1. trigonal RhMn2Te6 [P-31m, trigonal]: r²SCAN+rVV10 exfoliation energy 24.5 meV/Å²
2. orthorhombic Pt2MgGe [Cmcm, orthorhombic]: r2SCAN shear modulus 47 GPa, Young's modulus 126 GPa
3. monoclinic Li2BeSiO4 (lithium beryllium silicate) [Pc, monoclinic]: r2SCAN formation energy -2.83 eV per atom
4. tetragonal ZnCaSi2As4 [I-4, tetragonal]: r2SCAN formation energy -0.36 eV per atom
5. monoclinic V2Ta2C3 [C2/m, monoclinic]: revTPSS volume 11.2 Å³ per atom
6. Si24OSe47 [P1], (1-10) surface: r²SCAN+rVV10 surface energy 0.12 J/m²
7. NdCuO2 [R-3m], (01-12) surface: HSE06, as a correction to r²SCAN (remark: 4f levels left out) electron affinity by HSE06 1.67 eV, ionisation energy by HSE06 at the most stable face 5.44 eV
8. SrCu4As2 [R-3m]: r2SCAN adsorption energy of NH3 by r2SCAN -0.78 eV, adsorption energy of H2O less that of NH3 by r2SCAN -0.007 eV